clean (111) surface of copper, surface Cu atom (bonded to 9 Cu, and to Cl and Mo of the adsorbate; 0.2 Å above the adsorbate-free surface's top heavy atom; one of 2 alike) beside the adsorbed product of the step MoO2Cl2 → MoOCl2* + O*, areal coverage of 1.14 per square nanometer; PBEsol ΔSCF on r²SCAN+rVV10 geometries (remark: its lab check passed, but had no case like this; not fully relaxed in its magnetic state; the product may have lower forms); Cu 2p3/2 BE (vs. E_F, one-point calibration to experiment) 932.60 eV; E_B(Cu 2p3/2) − E_B(substrate Cu 2p3/2) -0.21 eV
bare (111) face of Cu2O, surface Cu atom (bonded to O, and to N of the adsorbate; 0.6 Å below the adsorbate-free surface's top heavy atom) beside intact adsorbed aniline, areal coverage of 0.81 per square nanometer; PBEsol ΔSCF on r²SCAN+rVV10 geometries (remark: its lab check passed, but had no case like this; another termination may be more stable; the surface is metastable, as it has a lower form; includes a rearrangement of the slab; its calibration, in a metal, may not carry over; less sure for a transition metal in a compound); E_B(Cu 2p3/2) (adsorbate-free surface E_vac = 0, calibrated to one experimental line) 937.84 eV